Computed values

compound  symmetry  case  method  remark  result
YSeCl  Pmmn, No. 59  -  DFT-LDA  -  cell volume per atom 26.7 Å3/atom
Zn3Cd3S2Se4  Pm, No. 6  -0.8% biaxial strain parallel to (001)  Stillinger-Weber (force field)  -  elastic strain energy 1.315 meV/atom; mean in-plane stress σ_∥ (positive = tensile) -1.090 GPa
FeY2BiO6  R3, No. 146  -  DFT (PBEsol)  not the ground state  elastic constant C33 141.5 GPa; elastic constant C44 49.18 GPa; largest on-site spin moment 3.824 μ_B; Poisson's ratio (Hill) 0.347; aggregate compressional wave velocity V_P 5.547 km/s; v_t (polycrystal) 2.686 km/s
Co2SrO3  Cmmm, No. 65  +2.25% shear deformation between [001] and [010]  DFT (PBEsol)  -  DOS within ~0.2 eV of E_F 0.855 states/eV per atom; spin polarisation near the Fermi level -73.78 %; elastic strain energy 0.491 meV/atom; τ 0.551 GPa
NbIr2Fe  Cmcm  -  MVS  -  DOS within ~0.2 eV of E_F 0.894 states/eV per atom; spin polarisation near the Fermi level -33.54 %; largest on-site spin moment 2.709 μ_B
CsRb3Cd4O2S4  P1  -  DFT (PBEsol)  -  harmonic mean of the directional hole effective masses 0.743 mₑ
B2 AlPd  Pm-3m, No. 221  ε = +1% along [111], all other strain components zero  rev-vdW-DF2  -  DOS within ~0.2 eV of E_F 0.319 states/eV per atom; average Fermi velocity 10.47 10⁵ m/s; elastic strain energy 1.158 meV/atom; σ (uniaxial, tension positive) 2.637 GPa
GaCuPd4  C2/m, No. 12  -  DFT (PBEsol)  -  formation enthalpy -0.38 eV/atom